Calculated properties

| crystal | space group | theory | resistivity ρ at 300 K [uOhm cm] |
|---|---|---|---|
| CaRh2B2 | No. 70 | r2SCAN meta-GGA | 38.6 |
| Sc2Se | P-3m1 | GGA-PBEsol | 69.6 |
| Ta5Mo3 | No. 123 | GGA-PBEsol | 9.1 |
| SrCo2Al9 | No. 191 | GGA-PBEsol | 13.0 |